First-principles data

GGA-PBEsol predicts that the strontium palladium gold silicide SrPdAuSi<sub>2</sub> in I-4m2 has a density of states within about 0.4 eV of the Fermi level of 0.437 states/eV per atom.
r2SCAN+D3(BJ)-ATM gives a neutral Ir vacancy (4-fold site) in SrIr2In2 in P4/nmm (30-atom cell) a density of states within about 0.4 eV of the Fermi level of 0.434 states/eV per atom.
r²SCAN predicts that a neutral vacancy on the Ag sublattice in Sc-Au-Ag-Ga compound Sc<sub>4</sub>Au<sub>2</sub>AgGa in R-3m (32 atoms per supercell) has a density of states within about 0.4 eV of the Fermi level of 0.780 states/eV per atom.
GGA-PBEsol gives the Zr-Mn-Al-Sn compound ZrMn<sub>6</sub>AlSn<sub>5</sub> in P-6m2 a density of states within about 0.4 eV of the Fermi level of 0.627 states/eV per atom, a spin polarisation near the Fermi level of 7.85 % and a largest spin moment on one atom of 2.174 μB.
r²SCAN gives Ba<sub>4</sub>In<sub>2</sub>Te<sub>5</sub>Se<sub>3</sub> in P1 a density of states within about 0.4 eV of the Fermi level of 0.095 states/eV per atom.
TM predicts that Sb substituting for Pt in K2BaPtO4 in I-4m2 (1 in 4) has a density of states within about 0.4 eV of the Fermi level of 0.712 states/eV per atom.
GGA-PBEsol predicts that a neutral vacancy on the C sublattice in antiperovskite Sm<sub>3</sub>AlC (40 atoms per supercell) has a density of states within about 0.4 eV of the Fermi level of 4.383 states/eV per atom, a spin polarisation near the Fermi level of 78.18 %, a net spin moment of the cell of 137 μB and a largest spin moment on one atom of 5.395 μB.
r2SCAN+D3(BJ)-ATM+SOC gives a Cu substitutional on Zn (next to 1 Ca, 1 Pd and 12 Zn) in Ca-Pd-Zn compound CaPdZn<sub>11</sub> in P-1 (sublattice concentration 1/22) a density of states within about 0.4 eV of the Fermi level of 0.319 states/eV per atom.
r2SCAN+SOC predicts that a neutral vacancy on the Pt sublattice (4-fold site) in Mg-La-Pt-Sn compound MgLa<sub>2</sub>Pt<sub>3</sub>Sn<sub>4</sub> in P-4m2 (30 atoms per supercell) has a density of states within about 0.4 eV of the Fermi level of 0.384 states/eV per atom.
r²SCAN predicts that the hafnium titanium aluminum carbide Hf<sub>2</sub>Ti<sub>3</sub>Al<sub>2</sub>C<sub>3</sub> in R-3m has a density of states within about 0.4 eV of the Fermi level of 0.307 states/eV per atom.
r²SCAN gives a neutral vacancy on the Ru sublattice (13-fold site) in tungsten ruthenium silicide WRu<sub>3</sub>Si<sub>2</sub> in P4/mmm (24 atoms per supercell) a density of states within about 0.4 eV of the Fermi level of 0.410 states/eV per atom.
SG4 gives a Si substitutional on C in Ti<sub>3</sub>CN<sub>2</sub> in P2<sub>1</sub>/m (sublattice concentration 1/4) a density of states within about 0.4 eV of the Fermi level of 0.387 states/eV per atom.
optB88-vdW gives a Cr substitutional on Pt in L10 CoPt (doped with 25% chromium) a density of states within about 0.4 eV of the Fermi level of 1.603 states/eV per atom, a spin polarisation near the Fermi level of -11.59 %, a net spin moment of the cell of 8.652 μB and a largest spin moment on one atom of 2.125 μB.
r2SCAN+rVV10 predicts that the magnesium scandium sulfide MgScS<sub>2</sub> in R-3m has a density of states within about 0.4 eV of the Fermi level of 0.424 states/eV per atom.
MS-PBEl gives Ru<sub>2</sub>Ni<sub>5</sub>Ge<sub>2</sub>Si<sub>2</sub> in P3m1 a density of states within about 0.4 eV of the Fermi level of 0.564 states/eV per atom.
GAM predicts that Si substituting for Bi in PtAgBi2 in P-3m1 (1 in 18) has a density of states within about 0.4 eV of the Fermi level of 0.359 states/eV per atom.
r²SCAN predicts that Mg2NiAg in P4/mmm has a density of states within about 0.4 eV of the Fermi level of 0.400 states/eV per atom.
r²SCAN gives a Pt substitutional on Cu in Ti-Cu-Sn compound Ti<sub>2</sub>CuSn in P4/mmm (sublattice concentration 1/8) a density of states within about 0.4 eV of the Fermi level of 0.956 states/eV per atom.
GAM gives Fe substituting for Rh in MgZnRhO4 in Imma (1 in 4) a density of states within about 0.4 eV of the Fermi level of 0.450 states/eV per atom, a spin polarisation near the Fermi level of -23.80 %, a net spin moment of the cell of 5.948 μB and a largest spin moment on one atom of 3.480 μB.
LDA predicts that a neutral vacancy on the Y sublattice in La-Y-Ni-Cu compound LaYNiCu in Amm2 (24 atoms per supercell) has a density of states within about 0.4 eV of the Fermi level of 0.829 states/eV per atom.
TM predicts that a neutral Au-on-La antisite in La2PtAu3Al4 in P-4m2 (30-atom cell) has a density of states within about 0.4 eV of the Fermi level of 0.517 states/eV per atom.
HSE predicts that Ti<sub>3</sub>Al (trititanium aluminide) in I4/mmm has a density of states within about 0.4 eV of the Fermi level of 0.666 states/eV per atom.
LDA gives the Co-Cu-Al compound CoCuAl in F-43m a density of states within about 0.4 eV of the Fermi level of 1.067 states/eV per atom.
OFR2 gives Ti substituting for Si in NiSi2 in Fm-3m (1 in 16) a density of states within about 0.4 eV of the Fermi level of 0.303 states/eV per atom.
r²SCAN predicts that the titanium niobium molybdenum silicide Ti<sub>2</sub>Nb<sub>3</sub>MoSi<sub>2</sub> in C2 has a density of states within about 0.4 eV of the Fermi level of 1.063 states/eV per atom and an energy of mixing from Nb5MoSi2 and Ti5MoSi2 in the P-4m2 structure of 9.683 meV/atom.
GGA-PBEsol predicts that the Mg-Pt-Ga compound Mg<sub>6</sub>PtGa<sub>2</sub> in P31m has a density of states within about 0.4 eV of the Fermi level of 0.352 states/eV per atom.
rev-vdW-DF2 predicts that a Pb substitutional on Al in Ir-Rh-Al compound Ir<sub>3</sub>RhAl<sub>4</sub> in I4/mmm (sublattice concentration 1/16) has a density of states within about 0.4 eV of the Fermi level of 0.264 states/eV per atom.
r2SCAN+rVV10 gives an In substitutional on Si in scandium cobalt silicide Sc<sub>2</sub>Co<sub>3</sub>Si in P6<sub>3</sub>/mmc (sublattice concentration 1/6) a density of states within about 0.4 eV of the Fermi level of 0.961 states/eV per atom.
r²SCAN gives the Ta-Nb-Co compound Ta<sub>5</sub>Nb<sub>3</sub>Co<sub>8</sub> in Cm a density of states within about 0.4 eV of the Fermi level of 0.612 states/eV per atom and an energy of mixing from TaCo and NbCo in the Cmcm structure of 0.555 meV/atom.
vdW-DF2 predicts that a neutral N interstitial in barium indium oxide Ba<sub>4</sub>In<sub>2</sub>O in P2<sub>1</sub>/m (28 atoms per supercell) has a density of states within about 0.4 eV of the Fermi level of 0.751 states/eV per atom.
revTPSS predicts that YRh2Bi2 in Pmmn has a density of states within about 0.4 eV of the Fermi level of 0.586 states/eV per atom.
r2SCAN+rVV10 predicts that TiCo7Al8 in I4/mmm (close pair) has a density of states within about 0.4 eV of the Fermi level of 0.560 states/eV per atom.